Computed values

orthorhombic (Pca2_1) Hf$_{0.5}$Zr$_{0.5}$O$_2$(001) ferroelectric capacitor with Ti-terminated TiN(111) electrodes at zero bias, 8 cation planes thick, ordered alloy, rock-salt TiN strained to fit the film, abrupt single-domain model, polarization counted from cubic fluorite, with 1/6 O removed for each outermost cation at its top interface, polarized away from the top interface by RPBE on r2SCAN+rVV10 geometries (remark: not checked against measurements; the film became distorted at an interface) → internal electric field along the film normal (positive along the polarization) -2.7 MV/cm